| Compound | Symmetry | System | Method | Remark | Result | experiment |
|---|---|---|---|---|---|---|
| TiVC2 | P63/mmc | - | SevenNet-l3i5 (machine-learned potential) | - | isotropic shear modulus μ (Hill approximation) 127.6 GPa; Hill Young's modulus E_H 332.6 GPa; elastic constant C11 474.4 GPa; elastic constant C12 213.6 GPa; elastic constant C13 191.7 GPa; elastic constant C33 408.5 GPa | - |
| orthorhombic Cr-Rh compound CrRh | Cmmm | - | DFT (r2SCAN) | doubtful | shortest interatomic contact 2.163 Å | - |
| trigonal sodium rhodium sulfide (NaRhS2) | P-3m1 | (11-20)-oriented surface, 10.8 Å film | hybrid DFT (HSE06) | - | surface formation energy 1.08 J m-2 | - |
| tetragonal Zr-Fe-In compound Zr2FeIn | P4/mmm | - | DFT-PBEsol | without LO-TO splitting | highest Γ-point phonon frequency 202 1/cm | - |
| monoclinic Ga4SeS3 | Cm | - | rVV10 | - | average electron effective mass 0.15 mₑ | - |
| monoclinic Sc7TaPt2Pd4Zn2 | Cm | close pair | DFT-PBEsol | - | density of states within about 0.4 eV of the Fermi energy 0.784 states/eV per atom | - |
| LaNiSb | P63/mmc | Si substituting for Sb, 1 in 8 | DFT (r2SCAN) | - | density of states within about 0.4 eV of the Fermi energy 0.543 states/eV per atom | - |
| tetragonal SrRh2B2N | I4/mmm | B_{N}^{0}, 30-atom cell | hybrid DFT (HSE06) | - | density of states within about 0.4 eV of the Fermi energy 0.211 states/eV per atom | - |
| rhombohedral strontium hafnium antimonide (SrHfSb2) | R-3m | (11-20)-oriented surface, 6.3 Å film | DFT-PBEsol | - | surface formation energy 0.93 J m-2 | - |
| tetragonal Nb-Mo-Al compound NbMo3Al4 | I4mm | - | DFT-PBEsol | - | heat of formation -0.20 eV per atom | - |
| tetragonal Mn-Ni-Zn compound MnNi2Zn(100) slab | I4/mmm | 7.5 Å film | DFT-PBEsol | - | density of states within about 0.2 eV of the Fermi energy 0.538 states/eV per atom; spin polarization near the Fermi level -19.82 %; largest local spin magnetic moment μ_spin 3.767 μB | - |
| monoclinic lanthanum rhodium nickel boride (LaRh2NiB) | P2/m | Fe_{Ni}, 1 in 6 | hybrid DFT (HSE06) | - | density of states within about 0.4 eV of the Fermi energy 0.153 states/eV per atom; spin polarization near the Fermi level -31.84 %; total magnetization of the cell 1.577 μB; largest local spin magnetic moment μ_spin 2.423 μB | - |
| tetragonal Ru-Co-Ni-Al compound Ru2CoNi2Al5 | P4mm | V_{Ni}^{0} (14-fold site), 40-atom cell | hybrid DFT (HSE06) | - | density of states within about 0.4 eV of the Fermi energy 0.264 states/eV per atom | - |
| orthorhombic Sn5Ge3O8 | Pmm2 | atomically thin sheet, 2 layers | DFT (r2SCAN) | doubtful | IP 4.55 eV | - |
| trigonal La-Rh-Co compound La6RhCo2(11-20) slab | P-31m | 10.4 Å film | DFT (r2SCAN) | - | mean nearest-neighbour distance 2.601 Å; z_max − z_min of the slab's atomic positions 8.862 Å; shortest interatomic contact 2.307 Å | - |
| orthorhombic potassium nickel selenide (K2Ni3Se4) | Fddd | - | PET-OMat-S (machine-learned potential) | - | heat of formation -0.63 eV per atom | - |
| RuPt8 | I4/mmm | (110) surface, 5.9 Å film | PET-OMAD-S (machine-learned potential) | - | surface formation energy 1.96 J m-2 | - |
| orthorhombic lanthanum manganese boride (LaMn2B2) | Fmmm | - | DFT (LDA) | - | net magnetization 0.48 μB per atom | - |
| triclinic tin germanide (Sn3Ge4) | P-1 | V_{Sn}^{0} (site 3 of 3), 28-atom cell | optPBE-vdW | - | density of states within about 0.4 eV of the Fermi energy 0.262 states/eV per atom | - |
| rhombohedral copper chromium tantalum sulfide (Cu2Cr3TaS8) | R-3m | Cd_{Cr}, 1 in 6 | PET-OMat-S (machine-learned potential) | not the ground state | substitutional energy 1.60 eV | - |
| In2GaNSb2 | P3m1 | (11-20) surface, 4.1 Å film | r²SCAN+D3(BJ)+SOC | - | electron affinity χ 3.62 eV | - |
| trigonal barium calcium copper silicide (BaCaCu2Si2) | P-3m1 | Sb_{Si}, 1 in 8 | MACE-MPA-0 (machine-learned potential) | - | substitutional energy -0.91 eV | - |
| monoclinic In4Ga2As3Sb3 | Pm | - | HSE12s | - | density of states within about 0.4 eV of the Fermi energy 0.039 states/eV per atom | - |
| orthorhombic V-W compound VW3 | Immm | - | DFT (r2SCAN) | - | isotropic shear modulus μ (Hill approximation) 126.0 GPa; Hill Young's modulus E_H 330.3 GPa; Voigt-Reuss-Hill Poisson ratio ν_VRH 0.311; polycrystalline longitudinal sound velocity 5.284 km s⁻¹; polycrystalline transverse sound velocity 2.768 km s⁻¹; θ_D from elastic constants 372.1 K | - |
| orthorhombic Rh-Cu compound RhCu5(100) slab | Cmmm | 7.3 Å film | hybrid DFT (HSE06) | - | theoretical E_gap 0.00 eV | - |
| orthorhombic silver nitrate(001) slab | P21212 | 5.1 Å film | DFT (LDA) | doubtful: it includes the strain energy of another functional's geometry | surface formation energy 0.32 J m-2 | - |
| tetragonal chromium aluminum silicide (Cr4Al13Si4) | I-4m2 | Ni_{Si}, 1 in 8 | MACE-MPA-0 (machine-learned potential) | - | substitutional energy 0.14 eV | - |
| tetragonal U-Co-In compound U2Co2In(100) slab | P4/mbm | 7.3 Å film | DFT-PBEsol | - | density of states within about 0.2 eV of the Fermi energy 2.021 states/eV per atom; spin polarization near the Fermi level 41.63 %; largest local spin magnetic moment μ_spin 1.815 μB | - |
| 2H-niobium disulfide | - | Si_{S}, 1 in 16 | rVV10 | - | unit-cell parameter a 3.387 Å; lattice constant c 11.96 Å; average of the 3 shortest interatomic distances from the doping site 2.343 Å; relative variation of the volume per atom -0.219 % | - |
| monoclinic magnesium zinc sulfide (MgZn3S4) | Cm | (010)-oriented surface, 7.7 Å film | HISS | - | electron affinity χ 2.90 eV | - |
| rhombohedral manganese nickel fluoride (MnNiF6) | R-3 | - | DFT (r2SCAN) | - | net magnetization 0.62 μB per atom | saturation moment per atom = 0.569 μB (LiSbF6 type, 4.2 K, magnetization vs 1/H) |
| tetragonal Nb-Mo-Cu compound Nb2MoCu | P4/mmm | W_{Mo}, 1 in 8 | BEEF-vdW | doubtful: it includes the strain energy of another functional's geometry | substitutional energy 0.23 eV | - |